At the r2SCAN level, interstitial Si near the interface of SiO2 on Si(001) (model 3) (depth 2.3 Å in amorphous SiO₂ measured from interface 1, bonds to 2 O and 2 Si in the +2 charge state and to 3 Si in the -2 state) (remark: one site in one model; shallow levels aren't counted; includes a wider rearrangement of the stack; the defect moves or rebonds away from this site) shows a stable charge q for EV ≤ EF ≤ EC of Si of 0.00 e.